First-principles data

crystal	space group	system	functional	remark	E_f [eV/atom]
Co₃GeSi₂Ti₃	P6̄	-	PBE	doubtful: it includes the strain energy of another functional's geometry	-0.69
B₂Re₂Ru	P4/mbm	-	LDA	doubtful: it includes the strain energy of another functional's geometry	-0.12
Bi₂GeSeTe₃	Imm2	-	PET-OMAD-S (machine-learned potential)	-	-0.11
iridium ditelluride	Pnnm	-	PBE	-	-0.16
Al₂C₄Nb₃Ti₃	P3̄m1	-	SevenNet-l3i5 (machine-learned potential)	-	-0.70
PbSi6C5Ge2	R3m	-	PET-OMAD-S (machine-learned potential)	-	0.37
AlCNbTi	P6̄m2	P6̄m2-ordered, unlike-pair fraction 0%	optB88-vdW	-	-0.69
Fe₅Mn₃	Im3̄m	-	MACE-MPA-0 (machine-learned potential)	-	0.05
MgSn5O6	Cm	-	PBE+D3(BJ)	-	-1.52
Sc₂Si₂Sr	P4mm	-	WC	doubtful: it includes the strain energy of another functional's geometry	-0.31
ordered CuAl₀.₅In₀.₅Te₂	I4̄	-	r²SCAN	-	-0.40
BiC₂Nb	P6₃mc	-	rev-vdW-DF2	-	0.84